DFT-r2SCAN predicts that InAl2F9 (P321, No. 150) has a mean Bader charge (In) of 2.28 e, a mean Bader charge (Al) of 2.65 e and a mean Bader charge (F) of -0.84 e.
r2SCAN+rVV10 gives (H5O2)2(SeO4) (P-421c, No. 114) a mean Bader charge (H) of 0.66 e, a mean Bader charge (Se) of 2.98 e and a mean Bader charge (O) of -1.20 e.
DFT-r2SCAN predicts that mercury(II) orthoarsenate (P21/c, No. 14) has a mean Bader charge (Hg) of 1.18 e, a mean Bader charge (As) of 2.79 e and a mean Bader charge (O) of -1.14 e.
DFT-r2SCAN gives V6MoRh (Cmmm) a mean Bader charge (V) of 0.44 e, a mean Bader charge (Mo) of -0.84 e and a mean Bader charge (Rh) of -1.78 e.
r2SCAN+rVV10 predicts that Sr2InGaTe5 (Cmc21) has a mean Bader charge (Sr) of 1.49 e, a mean Bader charge (In) of 0.90 e, a mean Bader charge (Ga) of 0.68 e and a mean Bader charge (Te) of -0.91 e.
DFT-r2SCAN gives CaCuGe3 (C2/m, No. 12) a mean Bader charge (Ca) of 1.39 e, a mean Bader charge (Cu) of -0.28 e and a mean Bader charge (Ge) of -0.37 e.
DFT-r2SCAN gives RaBe2Si2O7 (Pmn21, No. 31) a mean Bader charge (Ra) of 1.71 e, a mean Bader charge (Be) of 1.76 e, a mean Bader charge (Si) of 3.32 e and a mean Bader charge (O) of -1.70 e.
DFT-r2SCAN predicts that CrFe11Si4 (R-3m) has a mean Bader charge (Cr) of 0.60 e, a mean Bader charge (Fe) of 0.01 e and a mean Bader charge (Si) of -0.17 e.